compound, space group, theory, calculated minimum direct energy gap [eV]
silver zinc gallium selenide (AgZn2GaSe4), I-42m, HSE06, 1.84